First-principles data

Formula & Space group & Case & experimental value & Theory & Work function [eV] \\
\hline
gamma-MoNi3(010) & - & terminated by MoNi over 2 Ni & - & r²SCAN & 4.17 \\
Eu2CdAs2(001) & Cmc2_1 & terminated by a half layer of Eu over Cd & - & r2SCAN+rVV10 & 2.44 \\
Ho2Au2Sn(100) & P4_2/mnm & terminated by 2 Sn over 2 Au & - & r²SCAN & 4.49 \\
SmZnSn(10-14) & P6_3/mmc & terminated by Zn over Sn, Sn, Zn and 4 Sm & - & r²SCAN & 4.04 \\
CaIr2P2(10-10) & P3_221 & terminated by a half layer of P over P and Ir & - & r²SCAN & 4.92 \\
YbCuSi(0001) & P6_3/mmc & terminated by a half layer of Yb over CuSi & - & r²SCAN & 2.21 \\
Nd3S4(211) & I-43d & terminated by S over S and Nd & - & r²SCAN & 3.89 \\
InTe2Se(001) & P2_1/m & terminated by Te over Te and In & - & r2SCAN+rVV10 & 4.83 \\
CaIn3Bi4(20-1) & C2/m & terminated by In over Bi & - & r2SCAN+rVV10 & 4.16 \\
CoIrZn6(001) & Pmm2 & terminated by 2 Zn over Ir & - & r²SCAN & 4.40 \\
Ta2Se3(10-1) & P2_1/m & terminated by Se over Se and Se & - & r²SCAN & 4.56 \\
CsCl-type VRu(100) & - & terminated by Ru over V & - & r²SCAN & 4.10 \\
MgNi2Bi4(011) & Cmcm & terminated by MgBi (out of MgBi2) over Bi (out of MgBi2) and Ni & - & r2SCAN+rVV10 & 3.86 \\
LaRhGe3(101) & I4mm & terminated by a half layer of La over Ge & - & r²SCAN & 3.10 \\
NiPdP(0001) & P-62m & terminated by Pd3P over Ni3P2 & - & r²SCAN & 4.62 \\
rhombohedral Bi(0001) & R-3m & terminated by Bi over Bi & Bi (R-3m): work function = 4.22 eV (relatively uncertain value, photoemission) & r2SCAN+rVV10 & 4.12 \\
Ti4GaC2(010) & Cmcm & terminated by a half layer of Ti over Ti & - & r²SCAN & 3.14 \\
Ca2Ir2In(011) & Immm & terminated by In over CaIr & - & r²SCAN & 3.86 \\
C14 ZrAl2(10-11) & P6_3/mmc & terminated by a half layer of Al over 2 Al & - & r²SCAN & 4.07 \\
AsTe(100) & Fm-3m & terminated by AsTe over AsTe & - & r2SCAN+rVV10 & 4.42 \\
CuV2S4(111) & Fd-3m & terminated by V over Cu & - & r²SCAN & 3.70 \\
Mg2Ni3Ga(10-11) & R-3m & terminated by a half layer of Ni over Mg & - & r²SCAN & 3.45 \\
Heusler Co2TiAl(110) & - & terminated by Co2TiAl over Co2TiAl & - & r²SCAN & 4.51 \\
MoMn2B4(011) & Immm & terminated by a half layer of Mo over Mn & - & r²SCAN & 4.08 \\